Computed values

When InBiO2 in P63/mmc (-1.2% biaxial strain in the (11-20) plane) is calculated with GGA-PBEsol, the V/N is 16.5 A^3/atom.